substitutional Ru at the Al site of the Σ5 (310)[001] symmetric tilt grain boundary in CsCl-type RuAl, substituting on the most open Al site, one antisite atom per 0.84 nm²
functional: r2SCAN meta-GGA
remark: not checked against measurements
segregation energy relative to a substitutional site in bulk RuAl (negative = favorable segregation): -0.43 eV

O vacancy capturing one H in amorphous Ga-Zn-O (Ga:Zn = 2:1)
functional: HISS
remark: a learned potential made the glass; not checked against measurements; some of its traps are shallow in r2SCAN, and may ionise in a larger cell
site-to-site standard deviation of the +1/-1 thermodynamic transition level: 0.31 eV
site-to-site variation (standard deviation) of the +1/-1 level, after any energetically favourable hop at each charge: 0.29 eV